Computed values

Calculations on the initial uptake of HfCl4 with no inhibitor on clean Cu(111) vs. amorphous Al2O3 with 7.2 OH/nm² (10 Pa precursor partial pressure) with transition-state theory on r²SCAN+rVV10 (no better than guessing on published processes) (remark: this method missed its lab check on sticking probabilities; first steps on ideal surfaces, not a film's selectivity; one patch of a glass that a learned potential made; the limits are for a further step that takes 1 s or no time; the slab has a lower form; this approach missed its lab check on selectivity; uptake on Al2O3 may be too high) yield a log10 uptake-rate ratio, Cu(111) over Al2O3, at 150 °C (lower bound) of -3.0, a log10 uptake-rate ratio, Cu(111) over Al2O3, at 250 °C (lower bound) of -5.5, a log10 uptake-rate ratio, Cu(111) over Al2O3, at 350 °C (lower bound) of -7.2, an upper estimate of log10 of the uptake rate on Cu(111) relative to Al2O3 at 150 °C of 0.0, an upper estimate of log10 of the uptake rate on Cu(111) relative to Al2O3 at 250 °C of 0.0 and an upper estimate of log10 of the uptake rate on Cu(111) relative to Al2O3 at 350 °C of 0.0.